DFT results

[PBEsol] Ce₂Co₁₅Al₂ (R3̄m, rhombohedral): log10 of the Kondo temperature in K = 4.0, share of the time for which Ce's 4f shell is empty, in the Kondo model = 45 %, mean strength of the 4f shell's mixing over the 3 eV below the Fermi level = 238 meV
[PBEsol] CePd₆Bi (Fm3̄m, cubic): log10 of the Kondo temperature in K = 3.7, share of the time for which Ce's 4f shell is empty, in the Kondo model = 44 %, mean strength of the 4f shell's mixing over the 3 eV below the Fermi level = 284 meV